Simulation summary

| compound | case | method | remark | result |
|---|---|---|---|---|
| solution-phase reaction HF + Si(GeH$_{3}$)(OSiH$_{3}$)$_{3}$ → SiF(OSiH$_{3}$)$_{3}$ + GeH$_{4}$ (solvent: water) | 1 molar in pure water, molecules treated as undissociated, explicit solvent omitted | r²SCAN-D4/SMD//B3LYP-D4 | checked against only a few measurements; the continuum hydrates HF too weakly | change in Gibbs energy on reaction at 25 °C -144.2 kJ mol⁻¹ |
| solution-phase reaction H$_{2}$O$_{2}$ + SiH(SiH$_{3}$)$_{3}$ → SiH(OOH)(SiH$_{3}$)$_{2}$ + SiH$_{4}$ (solvent: water) | 1 molar in pure water, molecules treated as undissociated, explicit solvent omitted | ωB97M-V/SMD//B3LYP-D4 | checked against only a few measurements | change in Gibbs energy on reaction at 25 °C -46.1 kJ mol⁻¹; E$_{el}$(products) − E$_{el}$(reactants) -39.9 kJ mol⁻¹ |
| solution-phase reaction Br$_{2}$ + In(OH)$_{2}$(PH$_{2}$)(H$_{2}$O) → PH$_{2}$Br + InBr(OH)$_{2}$(H$_{2}$O) (solvent: water) | 1 molar in pure water, molecules treated as undissociated, explicit solvent omitted | ωB97M-V/C-PCM//B3LYP-D4 | checked against only a few measurements | change in Gibbs energy on reaction at 25 °C -193.5 kJ mol⁻¹ |
| the aqueous reaction HF + SiF2(OH)(CH2SiH3) → SiH3(CH3) + SiF3(OH) | undissociated molecules at 1 mol/L in pure water, no explicit solvent | DLPNO-CCSD(T)/CBS//B3LYP-D4 plus ωB97M-V/SMD solvation | checked against only a few measurements; the continuum hydrates HF too weakly | change in Gibbs energy on reaction at 25 °C -113.0 kJ mol⁻¹ |